Computed values

Within r2SCAN+rVV10, the (010) surface of MgHgSe2 (Pmn21) is found to have an ionization potential of 6.02 eV.